* amorphous Ga-Zn oxide (Ga:Zn = 5:1), O atom (bonded to 2 Ga and 1 Zn; 3.00 Å from the defect) at an O vacancy holding two H (charge +2; as one H on metal and a hydroxyl; the missing O was bonded to 3 Ga; nearest metals Ga at 1.9 Å, Ga at 2.0 Å, Ga at 2.1 Å, Zn at 3.0 Å and Ga at 3.1 Å): r²SCAN (remark: not checked against measurements; a learned potential made the glass; without the cell's charged background, about 0.2 eV higher per unit of positive charge; with the core hole its sign may differ) initial-state contribution to the O 1s binding energy shift from the average over O atoms in the defect-free film -0.09 eV, initial-state ΔBE(O 1s) vs. the same atom without the defect 0.11 eV
* amorphous phase of In-Ga-Zn-O with 1:3:6 cation stoichiometry, O atom (bonded to 1 In, 1 Ga and 1 Zn; 3.46 Å from the defect) at interstitial H (charge -1; as a hydroxyl; nearest metals Zn at 2.3 Å, Zn at 2.3 Å, Zn at 2.6 Å, Zn at 2.7 Å and In at 2.8 Å): r²SCAN (remark: not checked against measurements; a learned potential made the glass; metals trap two of the electrons, and in HSE06 such forms are almost never as stable as charge +1; without the cell's charged background, about 0.2 eV higher per unit of positive charge; with the core hole its sign may differ) initial-state contribution to the O 1s binding energy shift from the average over O atoms in the defect-free film -0.39 eV, initial-state ΔBE(O 1s) vs. the same atom without the defect -0.34 eV
* amorphous In-Ga oxide (In:Ga = 3:1), O atom (bonded to 4 In; 3.18 Å from the defect) at interstitial H (charge -1; as a hydroxyl; nearest metals In at 2.4 Å, In at 2.6 Å, In at 2.8 Å, In at 2.8 Å and In at 3.5 Å): r²SCAN (remark: not checked against measurements; a learned potential made the glass; it may ionize in a larger cell; metals trap two of the electrons, and in HSE06 such forms are almost never as stable as charge +1; includes a lasting rearrangement of the glass; without the cell's charged background, about 0.2 eV higher per unit of positive charge; with the core hole its sign may differ) initial-state contribution to the O 1s binding energy shift from the average over O atoms in the defect-free film 0.09 eV, initial-state ΔBE(O 1s) vs. the same atom without the defect -0.26 eV
* amorphous In-Ga-Zn oxide (In:Ga:Zn = 2:3:1), O atom (bonded to 1 Ga and 3 Zn; 3.55 Å from the defect) at an O vacancy with one H 4.2 Å away (charge -1; as H on metal; the missing O was bonded to 2 In and 2 Ga; the metals nearest to the vacant site are In at 1.6 Å, Zn at 1.8 Å, Ga at 1.9 Å, Ga at 3.1 Å and Ga at 3.6 Å): r²SCAN (remark: not checked against measurements; a learned potential made the glass; it may ionize in a larger cell; metals trap two of the electrons, and in HSE06 such forms are almost never as stable as charge +1; without the cell's charged background, about 0.2 eV higher per unit of positive charge; with the core hole its sign may differ) initial-state contribution to the O 1s binding energy shift from the average over O atoms in the defect-free film 0.46 eV, initial-state ΔBE(O 1s) vs. the same atom without the defect 0.03 eV
* amorphous phase of In-Ga-Zn-O with 2:1:3 cation stoichiometry, O atom (bonded to 1 In and 3 Zn; 2.79 Å from the defect) at interstitial H (charge -1; as H on metal; nearest metals Zn at 1.7 Å, Zn at 1.7 Å, Zn at 2.6 Å, Zn at 2.7 Å and Zn at 3.0 Å): r²SCAN (remark: not checked against measurements; a learned potential made the glass; usually not the lowest form at this charge; includes a lasting rearrangement of the glass; without the cell's charged background, about 0.2 eV higher per unit of positive charge; with the core hole its sign may differ) initial-state contribution to the O 1s binding energy shift from the average over O atoms in the defect-free film -0.20 eV, initial-state ΔBE(O 1s) vs. the same atom without the defect -0.56 eV
* amorphous phase of In-Ga-Zn-O with 4:1:1 cation stoichiometry, O atom (bonded to 4 In; to 3 In without the defect; 3.79 Å from the defect) at interstitial H (charge -1; as a hydroxyl; nearest metals Zn at 2.5 Å, In at 2.5 Å, In at 2.7 Å, In at 2.8 Å and In at 3.0 Å): r²SCAN (remark: not checked against measurements; a learned potential made the glass; metals trap two of the electrons, and in HSE06 such forms are almost never as stable as charge +1; includes a lasting rearrangement of the glass; without the cell's charged background, about 0.2 eV higher per unit of positive charge; with the core hole its sign may differ) initial-state contribution to the O 1s binding energy shift from the average over O atoms in the defect-free film -0.08 eV, initial-state ΔBE(O 1s) vs. the same atom without the defect 0.65 eV
* amorphous oxide of Ga and Zn in the atomic ratio 1:5, O atom (bonded to 2 Ga and 1 Zn; 2.43 Å from the defect) at interstitial H (charge -1; as a hydroxyl; nearest metals Ga at 2.4 Å, Zn at 2.4 Å, Zn at 2.8 Å, Zn at 3.0 Å and Zn at 3.1 Å): r²SCAN (remark: not checked against measurements; a learned potential made the glass; metals trap two of the electrons, and in HSE06 such forms are almost never as stable as charge +1; includes a lasting rearrangement of the glass; without the cell's charged background, about 0.2 eV higher per unit of positive charge; with the core hole its sign may differ) initial-state contribution to the O 1s binding energy shift from the average over O atoms in the defect-free film -0.20 eV, initial-state ΔBE(O 1s) vs. the same atom without the defect -0.21 eV
* amorphous oxide of In and Zn in the atomic ratio 2:1, O atom (neighbours Zn at 1.94 Å (which has 4 O), Zn at 1.95 Å (4 O), Zn at 1.96 Å (4 O), Zn at 1.97 Å (4 O); 2.59 Å from the defect) at an O vacancy holding one H (charge +1; as H on metal; the missing O was bonded to 2 In and 2 Zn; nearest metals Zn at 2.2 Å, Zn at 2.3 Å, In at 2.3 Å, In at 2.6 Å and In at 3.0 Å): r²SCAN (remark: not checked against measurements; a learned potential made the glass; without the cell's charged background, about 0.2 eV higher per unit of positive charge; with the core hole its sign may differ) initial-state contribution to the O 1s binding energy shift from the average over O atoms in the defect-free film 0.40 eV, initial-state ΔBE(O 1s) vs. the same atom without the defect 0.45 eV
* amorphous oxide of In and Zn in the atomic ratio 5:1, O atom (bonded to 4 In; 3.56 Å from the defect) at an O vacancy holding two H (charge +2; as one H on metal and a hydroxyl; the missing O was bonded to 3 In; nearest metals In at 2.0 Å, In at 2.3 Å, In at 2.7 Å, Zn at 2.8 Å and In at 3.5 Å): r²SCAN (remark: not checked against measurements; a learned potential made the glass; without the cell's charged background, about 0.2 eV higher per unit of positive charge; with the core hole its sign may differ) initial-state contribution to the O 1s binding energy shift from the average over O atoms in the defect-free film 0.21 eV, initial-state ΔBE(O 1s) vs. the same atom without the defect 0.07 eV
* amorphous oxide of Ga and Zn in the atomic ratio 2:1, O atom (bonded to 2 Ga and 1 Zn; 3.07 Å from the defect) at an O vacancy (charge 0; the missing O was bonded to 2 Ga and 1 Zn; nearest metals Ga at 1.5 Å, Ga at 1.6 Å, Zn at 2.4 Å, Zn at 3.1 Å and Ga at 3.2 Å): r²SCAN (remark: not checked against measurements; a learned potential made the glass; with the core hole its sign may differ) initial-state contribution to the O 1s binding energy shift from the average over O atoms in the defect-free film -0.21 eV, initial-state ΔBE(O 1s) vs. the same atom without the defect -0.32 eV
* amorphous phase of In-Ga-Zn-O with 1:4:1 cation stoichiometry, O atom (bonded to 1 In, 1 Ga and 1 Zn; 2.81 Å from the defect) at interstitial H (charge +1; as a hydroxyl; nearest metals Ga at 2.4 Å, Ga at 2.6 Å, In at 2.6 Å, Zn at 2.8 Å and In at 3.3 Å): r²SCAN (remark: not checked against measurements; a learned potential made the glass; includes a lasting rearrangement of the glass; without the cell's charged background, about 0.2 eV higher per unit of positive charge; with the core hole its sign may differ) initial-state contribution to the O 1s binding energy shift from the average over O atoms in the defect-free film -0.55 eV, initial-state ΔBE(O 1s) vs. the same atom without the defect -0.02 eV
* amorphous In-Ga oxide (In:Ga = 2:1), O atom (bonded to 3 In and 1 Ga; 3.78 Å from the defect) at an O vacancy holding one H (charge +1; as H on metal; the missing O was bonded to 4 In; nearest metals In at 2.0 Å, In at 2.2 Å, In at 2.3 Å, In at 2.6 Å and In at 3.6 Å): r²SCAN (remark: not checked against measurements; a learned potential made the glass; without the cell's charged background, about 0.2 eV higher per unit of positive charge; with the core hole its sign may differ) initial-state contribution to the O 1s binding energy shift from the average over O atoms in the defect-free film 0.16 eV, initial-state ΔBE(O 1s) vs. the same atom without the defect 0.08 eV
* amorphous phase of In-Ga-Zn-O with 3:2:1 cation stoichiometry, O atom (bonded to 2 In and 2 Ga; 3.06 Å from the defect) at interstitial H (charge +1; as a hydroxyl; nearest metals Ga at 2.4 Å, In at 2.6 Å, Ga at 2.7 Å, Ga at 3.1 Å and Ga at 3.2 Å): r²SCAN (remark: not checked against measurements; a learned potential made the glass; includes a lasting rearrangement of the glass; without the cell's charged background, about 0.2 eV higher per unit of positive charge; with the core hole its sign may differ) initial-state contribution to the O 1s binding energy shift from the average over O atoms in the defect-free film 0.77 eV, initial-state ΔBE(O 1s) vs. the same atom without the defect 0.07 eV
* amorphous oxide of In and Zn in the atomic ratio 1:2, O atom (bonded to 2 In and 2 Zn; 2.87 Å from the defect) (the lower in shift of 2 such) at an O vacancy holding one H (charge -1; as H on metal; the missing O was bonded to 2 In and 2 Zn; nearest metals Zn at 1.9 Å, In at 2.1 Å, Zn at 2.4 Å, In at 2.5 Å and Zn at 2.9 Å): r²SCAN (remark: not checked against measurements; a learned potential made the glass; it may ionize in a larger cell; metals trap two of the electrons, and in HSE06 such forms are almost never as stable as charge +1; includes a lasting rearrangement of the glass; without the cell's charged background, about 0.2 eV higher per unit of positive charge; with the core hole its sign may differ) initial-state contribution to the O 1s binding energy shift from the average over O atoms in the defect-free film -0.10 eV, initial-state ΔBE(O 1s) vs. the same atom without the defect 0.04 eV
* amorphous-phase Ga2O3, O atom (bonded to 3 Ga; 2.44 Å from the defect) at an O vacancy (charge +2; the missing O was bonded to 3 Ga; nearest metals Ga at 1.4 Å, Ga at 2.0 Å, Ga at 2.3 Å, Ga at 2.7 Å and Ga at 3.3 Å): r²SCAN (remark: not checked against measurements; a learned potential made the glass; without the cell's charged background, about 0.2 eV higher per unit of positive charge; with the core hole its sign may differ) initial-state contribution to the O 1s binding energy shift from the average over O atoms in the defect-free film 0.10 eV, initial-state ΔBE(O 1s) vs. the same atom without the defect 0.15 eV
* low-density non-crystalline InGaZnO4 (mass density 5.53 g/cm³), O atom (bonded to 1 Ga and 2 Zn; to 1 In, 1 Ga and 2 Zn without the defect; 2.76 Å from the defect) at an O vacancy with one H 2.7 Å away (charge -1; as H on metal; the missing O was bonded to 1 Ga and 2 Zn; the metals nearest to the vacant site are Ga at 1.4 Å, Zn at 1.8 Å, Ga at 2.9 Å, Zn at 3.4 Å and Ga at 3.7 Å): r²SCAN (remark: not checked against measurements; a learned potential made the glass; metals trap two of the electrons, and in HSE06 such forms are almost never as stable as charge +1; without the cell's charged background, about 0.2 eV higher per unit of positive charge; with the core hole its sign may differ) initial-state contribution to the O 1s binding energy shift from the average over O atoms in the defect-free film -0.29 eV, initial-state ΔBE(O 1s) vs. the same atom without the defect -0.27 eV
* amorphous oxide of Ga and Zn in the atomic ratio 1:1, O atom (bonded to 2 Ga and 1 Zn; 3.61 Å from the defect) at an O vacancy (charge +2; the missing O was bonded to 2 Ga and 1 Zn; nearest metals Ga at 1.6 Å, Ga at 2.0 Å, Zn at 2.0 Å, Zn at 3.0 Å and Zn at 3.4 Å): r²SCAN (remark: not checked against measurements; a learned potential made the glass; includes a lasting rearrangement of the glass; without the cell's charged background, about 0.2 eV higher per unit of positive charge; with the core hole its sign may differ) initial-state contribution to the O 1s binding energy shift from the average over O atoms in the defect-free film 0.05 eV, initial-state ΔBE(O 1s) vs. the same atom without the defect 0.02 eV
* amorphous phase of In-Ga-Zn-O with 2:1:1 cation stoichiometry, O atom (bonded to 2 In and 1 Ga; 2.64 Å from the defect) at interstitial H (charge -1; as a hydroxyl; nearest metals Zn at 2.6 Å, In at 2.7 Å, In at 3.0 Å, In at 3.1 Å and In at 3.1 Å): r²SCAN (remark: not checked against measurements; a learned potential made the glass; metals trap two of the electrons, and in HSE06 such forms are almost never as stable as charge +1; includes a lasting rearrangement of the glass; without the cell's charged background, about 0.2 eV higher per unit of positive charge; with the core hole its sign may differ) initial-state contribution to the O 1s binding energy shift from the average over O atoms in the defect-free film -0.42 eV, initial-state ΔBE(O 1s) vs. the same atom without the defect -0.23 eV
* amorphous oxide of In and Zn in the atomic ratio 1:5, O atom (bonded to 1 In and 2 Zn; to 1 In and 3 Zn without the defect; 3.37 Å from the defect) at an O vacancy (charge +2; the missing O was bonded to 3 In and 1 Zn; nearest metals In at 2.3 Å, In at 2.4 Å, In at 2.7 Å, Zn at 2.8 Å and Zn at 3.2 Å): r²SCAN (remark: not checked against measurements; a learned potential made the glass; without the cell's charged background, about 0.2 eV higher per unit of positive charge; with the core hole its sign may differ) initial-state contribution to the O 1s binding energy shift from the average over O atoms in the defect-free film -0.09 eV, initial-state ΔBE(O 1s) vs. the same atom without the defect 0.16 eV
* amorphous phase of In-Ga-Zn-O with 1:2:1 cation stoichiometry, O atom (bonded to 2 Ga and 1 Zn; 2.90 Å from the defect) at an O vacancy holding one H (charge +1; as H on metal; the missing O was bonded to 2 In and 1 Ga; nearest metals Ga at 1.9 Å, In at 2.3 Å, In at 2.3 Å, Zn at 3.0 Å and In at 3.7 Å): r²SCAN (remark: not checked against measurements; a learned potential made the glass; without the cell's charged background, about 0.2 eV higher per unit of positive charge; with the core hole its sign may differ) initial-state contribution to the O 1s binding energy shift from the average over O atoms in the defect-free film -0.20 eV, initial-state ΔBE(O 1s) vs. the same atom without the defect 0.11 eV
* amorphous In2O3, O atom (bonded to 4 In; 3.87 Å from the defect) at interstitial H (charge -1; as a hydroxyl; nearest metals In at 2.6 Å, In at 2.7 Å, In at 2.8 Å, In at 3.5 Å and In at 3.6 Å): r²SCAN (remark: not checked against measurements; a learned potential made the glass; the structure isn't a minimum in HSE06; it may ionize in a larger cell; metals trap two of the electrons, and in HSE06 such forms are almost never as stable as charge +1; includes a lasting rearrangement of the glass; without the cell's charged background, about 0.2 eV higher per unit of positive charge; with the core hole its sign may differ) initial-state contribution to the O 1s binding energy shift from the average over O atoms in the defect-free film -0.04 eV, initial-state ΔBE(O 1s) vs. the same atom without the defect 0.20 eV
* amorphous phase of In-Ga-Zn-O with 2:1:2 cation stoichiometry, O atom (bonded to 1 Ga and 3 Zn; 2.85 Å from the defect) at an O vacancy (charge +2; the missing O was bonded to 1 In, 1 Ga and 1 Zn; nearest metals Ga at 1.9 Å, Zn at 2.0 Å, In at 2.6 Å, Ga at 3.3 Å and Ga at 3.3 Å): r²SCAN (remark: not checked against measurements; a learned potential made the glass; includes a lasting rearrangement of the glass; without the cell's charged background, about 0.2 eV higher per unit of positive charge; with the core hole its sign may differ) initial-state contribution to the O 1s binding energy shift from the average over O atoms in the defect-free film 0.47 eV, initial-state ΔBE(O 1s) vs. the same atom without the defect -0.04 eV
* amorphous phase of In-Ga-Zn-O with 1:1:2 cation stoichiometry, O atom (bonded to 2 In and 2 Zn; 3.11 Å from the defect) at an O vacancy holding one H (charge -1; as H on metal; the missing O was bonded to 2 In and 2 Zn; nearest metals Zn at 1.9 Å, In at 2.1 Å, Zn at 2.7 Å, In at 3.0 Å and Ga at 3.2 Å): r²SCAN (remark: not checked against measurements; a learned potential made the glass; metals trap two of the electrons, and in HSE06 such forms are almost never as stable as charge +1; without the cell's charged background, about 0.2 eV higher per unit of positive charge; with the core hole its sign may differ) initial-state contribution to the O 1s binding energy shift from the average over O atoms in the defect-free film 0.39 eV, initial-state ΔBE(O 1s) vs. the same atom without the defect 0.34 eV
* amorphous phase of In-Ga-Zn-O with 5:1:6 cation stoichiometry, O atom (bonded to 2 In and 2 Zn; to 1 In and 3 Zn without the defect; 2.56 Å from the defect) at an O vacancy holding two H (charge 0; as two H on metals; the missing O was bonded to 1 In and 2 Zn; nearest metals Zn at 1.9 Å, In at 2.1 Å, Zn at 2.1 Å, Zn at 2.8 Å and Zn at 3.0 Å): r²SCAN (remark: not checked against measurements; a learned potential made the glass; includes a lasting rearrangement of the glass; with the core hole its sign may differ) initial-state contribution to the O 1s binding energy shift from the average over O atoms in the defect-free film 0.25 eV, initial-state ΔBE(O 1s) vs. the same atom without the defect 0.32 eV